Computed values

Q: What does r²SCAN give for Fe on Al's site in wurtzite AlN (P63mc) (charge +2, 3 unpaired electrons) (remark: rough, as its electronic state depends on the k-points; the force constants are rough)?
A: The Fe–N stretching force constant for the nearest N atom is 9.9 eV/Å² and the radial force constant k_r between Fe and each of the 2nd to 4th closest neighbouring N atoms is 10.9 eV/Å².